Computed values

## Zr₃TiN₅ (Cmcm, orthorhombic)
PET-MAD, harmonic, on a structure that the potential relaxed and DFT didn't results
lowest optical phonon at Γ (negative if imaginary) by a learned potential: 69 cm⁻¹
highest phonon at Γ without the LO shift by a learned potential: 658 cm⁻¹
lowest phonon among the waves that double the cell (negative if imaginary) by a learned potential: 44 cm⁻¹
most imaginary phonon (negative, or 0 if there is none) by a learned potential: 0 cm⁻¹
top of the phonon spectrum by a learned potential: 668 cm⁻¹
mean phonon frequency by a learned potential: 365 cm⁻¹

## Tl₆SeS₂ (P31m, trigonal)
HSE06+D3 results
theoretical band gap: 1.3 eV

## FeCoAu₂ (P4/nmm, tetragonal)
r2SCAN results
formation energy: 0.0 eV per atom

## CsBaAs (F4̄3m, cubic)
r2SCAN results
density: 4.27 g/cm³
energy above competing phases: 173 meV/atom
cohesive energy: 2.69 eV/atom